DFT results

Crystal & System & Functional & Remark & Strontium segregation energy relative to the mid-slab position, negative values favorable [eV per Sr] \\
\hline
freestanding (101)-oriented tetragonal Hf$_{0.5}$Zr$_{0.5}$O$_2$ (P42/nmc) thin film with a thickness of 6 cation layers & indexed on a 3.6 × 3.6 × 5.2 Å cell, Hf and Zr in alternate planes, with 2 H2O taken up on each face, doped with 1 Sr for Hf and 1 O vacancy per 45 Å² cell, dopants in the outermost cation layer at the face with the higher vacuum level before doping & one-shot HSE06 on r²SCAN+rVV10 orbitals and geometries & the same calculation in r2SCAN+rVV10 missed its lab check & -1.317 \\